DFT results

Task: estimate the r²SCAN+U+rVV10 result for triclinic NiCl3 [P-1, #2].
Answer: E_f -0.6 eV/atom

Task: estimate the DFT-r2SCAN result for cubic ZnTi3N [Pm-3m, #221].
Answer: E_f -1.0 eV/atom

Task: estimate the DFT-PBE result for tetragonal Pt3TmB [P4mm, #99].
Answer: E_f -0.9 eV/atom

Task: estimate the DFT-HSE06 result for trigonal PdNi2Cl6 [P-3m1, #164].
Answer: E_f -1.0 eV/atom